Sr₃SeTeS [C2/m]; r2SCAN+SOC (remark: doubtful: it includes the strain energy of another functional's geometry); mixing enthalpy with respect to P3̄m1 Sr₃SeTe₂ and P3̄m1 Sr₃SeS₂: 39.91 meV per atom